First-principles data

Within HSE06 hybrid DFT, GaMnInF6 (space group P312) ((0001) in-plane biaxial strain of +3%, no out-of-plane cell relaxation) (remark: doubtful: two programs disagree under PBEsol) is found to have a mean distance to the nearest neighbour of 2.057 Å and a shortest distance from F to its first shell of neighbours of 1.920 Å.